First-principles data

r2SCAN+SOC predicts that the Zn2HfSc (110) surface [No. 123] (4.6 Å thick) (remark: doubtful: it includes the strain energy of another functional's geometry) has a surface formation energy of 1.69 J/m^2.
PET-OMAD-S (machine-learned potential) predicts that the Mo6WNb2 (110) surface [No. 12] (8.4 Å thick) has a surface formation energy of 3.24 J/m^2.